Calculated properties

Q: What does r²SCAN give for Ca$_3$Ga$_4$ in Immm, orthorhombic?
A: The atomic volume is 24.7 Å³/atom.